MgZr3Pt2AuAl2 (space group Amm2) / HSEsol / computed E_gap 0.0 eV
AgAuAl₂O₄ (space group No. 187), +3% [0001] uniaxial strain / PET-OMat-S (machine-learned potential) / volume per atom 12 Å³/atom